* CrB-type yttrium monosilicide, r2SCAN structure, axes c < a < b: HSE06 ballistic conductance per area (across the (111) plane) 0.519 ×10¹⁵ S/m²
* α-gallium, r2SCAN structure, axes a < c < b: r2SCAN ballistic conductance per area (across the (111) plane) 0.451 ×10¹⁵ S/m²
* Nb4AlC3 MAX phase, r2SCAN structure: r2SCAN ballistic conductance per area (across the (0001) plane) 0.240 ×10¹⁵ S/m², ballistic conductance per area (across the (10-10) plane) 0.371 ×10¹⁵ S/m², ballistic conductance per area (across the (11-20) plane) 0.376 ×10¹⁵ S/m², ballistic conductance per area (across the (10-11) plane) 0.370 ×10¹⁵ S/m²
* orthorhombic Ba-Pt-In compound BaPtIn2 (space group Cmcm), r2SCAN structure, axes a < c < b: LAK ballistic conductance per area (across the (001) plane) 0.366 ×10¹⁵ S/m², ballistic conductance per area (across the (100) plane) 0.342 ×10¹⁵ S/m², ballistic conductance per area (across the (010) plane) 0.301 ×10¹⁵ S/m², ballistic conductance per area (across the (110) plane) 0.333 ×10¹⁵ S/m², ballistic conductance per area (across the (101) plane) 0.340 ×10¹⁵ S/m², ballistic conductance per area (across the (011) plane) 0.367 ×10¹⁵ S/m²
* C15 RbBi2, r2SCAN structure: r2SCAN+SOC (remark: without dispersion, so weakly bound layers or chains may lie too far apart) ballistic conductance per area (across the (001) plane) 0.345 ×10¹⁵ S/m², ballistic conductance per area (across the (110) plane) 0.350 ×10¹⁵ S/m², ballistic conductance per area (across the (111) plane) 0.328 ×10¹⁵ S/m²
* orthorhombic NbCoSi (niobium cobalt silicide) (space group Pnma), r2SCAN structure, axes b < a < c: HSE06 ballistic conductance per area (across the (111) plane) 0.177 ×10¹⁵ S/m²
* CaIr2B2 (space group Fddd), r2SCAN structure, axes a < b < c: HSE06 ballistic conductance per area (across the (001) plane) 0.106 ×10¹⁵ S/m², ballistic conductance per area (across the (100) plane) 0.124 ×10¹⁵ S/m², ballistic conductance per area (across the (010) plane) 0.185 ×10¹⁵ S/m², ballistic conductance per area (across the (110) plane) 0.148 ×10¹⁵ S/m², ballistic conductance per area (across the (101) plane) 0.131 ×10¹⁵ S/m², ballistic conductance per area (across the (011) plane) 0.164 ×10¹⁵ S/m²
* tetragonal Sr-In compound SrIn4 (space group I4/mmm), r2SCAN structure: HSE06 ballistic conductance per area (across the (001) plane) 0.149 ×10¹⁵ S/m², ballistic conductance per area (across the (100) plane) 0.313 ×10¹⁵ S/m², ballistic conductance per area (across the (110) plane) 0.303 ×10¹⁵ S/m², ballistic conductance per area (across the (101) plane) 0.295 ×10¹⁵ S/m², ballistic conductance per area (across the (111) plane) 0.294 ×10¹⁵ S/m²
* tetragonal YBi2Cu2O4Se2 (space group I4/mmm), r2SCAN structure: r2SCAN+SOC ballistic conductance per area (across the (001) plane) 0.0278 ×10¹⁵ S/m², ballistic conductance per area (across the (100) plane) 0.202 ×10¹⁵ S/m², ballistic conductance per area (across the (110) plane) 0.189 ×10¹⁵ S/m², ballistic conductance per area (across the (101) plane) 0.199 ×10¹⁵ S/m², ballistic conductance per area (across the (111) plane) 0.188 ×10¹⁵ S/m²
* trigonal La2PI2 (space group P-3m1), r2SCAN structure: r2SCAN (remark: without dispersion, so weakly bound layers or chains may lie too far apart) ballistic conductance per area (across the (0001) plane) 0.0273 ×10¹⁵ S/m², ballistic conductance per area (across the (10-10) plane) 0.248 ×10¹⁵ S/m², ballistic conductance per area (across the (11-20) plane) 0.251 ×10¹⁵ S/m², ballistic conductance per area (across the (10-11) plane) 0.236 ×10¹⁵ S/m²
* orthorhombic Rh5Ga2As (rhodium gallium arsenide) (space group Pbam), r2SCAN structure, axes c < a < b: r2SCAN+SOC ballistic conductance per area (across the (001) plane) 0.482 ×10¹⁵ S/m², ballistic conductance per area (across the (100) plane) 0.377 ×10¹⁵ S/m², ballistic conductance per area (across the (010) plane) 0.354 ×10¹⁵ S/m², ballistic conductance per area (across the (110) plane) 0.373 ×10¹⁵ S/m², ballistic conductance per area (across the (101) plane) 0.441 ×10¹⁵ S/m², ballistic conductance per area (across the (011) plane) 0.468 ×10¹⁵ S/m²
* hexagonal Li-Pt compound Li2Pt (space group P6/mmm): PBEsol (remark: not checked against measurements; the lattice has imaginary phonons at 295 K in one or more functionals) ballistic conductance per area (across the (0001) plane) 0.884 ×10¹⁵ S/m², ballistic conductance per area (across the (10-10) plane) 0.335 ×10¹⁵ S/m², ballistic conductance per area (across the (11-20) plane) 0.327 ×10¹⁵ S/m², ballistic conductance per area (across the (10-11) plane) 0.736 ×10¹⁵ S/m², ballistic conductance per area (mean over all planes) 0.574 ×10¹⁵ S/m²
* hexagonal ScOsGe (scandium osmium germanide) (space group P-62m), r2SCAN structure: PBEsol ballistic conductance per area (across the (0001) plane) 0.521 ×10¹⁵ S/m², ballistic conductance per area (across the (10-10) plane) 0.0771 ×10¹⁵ S/m², ballistic conductance per area (across the (11-20) plane) 0.0783 ×10¹⁵ S/m², ballistic conductance per area (across the (10-11) plane) 0.453 ×10¹⁵ S/m²
* TaNiGe (space group Pnma), r2SCAN structure, axes b < a < c: r2SCAN+SOC ballistic conductance per area (across the (001) plane) 0.321 ×10¹⁵ S/m², ballistic conductance per area (across the (100) plane) 0.469 ×10¹⁵ S/m², ballistic conductance per area (across the (010) plane) 0.349 ×10¹⁵ S/m², ballistic conductance per area (across the (110) plane) 0.357 ×10¹⁵ S/m², ballistic conductance per area (across the (101) plane) 0.421 ×10¹⁵ S/m², ballistic conductance per area (across the (011) plane) 0.345 ×10¹⁵ S/m²
* cubic Li-Au-Sn compound Li2AuSn (space group F-43m), r2SCAN structure: PBEsol ballistic conductance per area (across the (001) plane) 0.628 ×10¹⁵ S/m², ballistic conductance per area (across the (110) plane) 0.621 ×10¹⁵ S/m², ballistic conductance per area (across the (111) plane) 0.633 ×10¹⁵ S/m²
* Pt2Al3 (space group P-3m1), r2SCAN structure: HSE06 ballistic conductance per area (across the (0001) plane) 0.322 ×10¹⁵ S/m², ballistic conductance per area (across the (10-10) plane) 0.485 ×10¹⁵ S/m², ballistic conductance per area (across the (11-20) plane) 0.486 ×10¹⁵ S/m², ballistic conductance per area (across the (10-11) plane) 0.442 ×10¹⁵ S/m²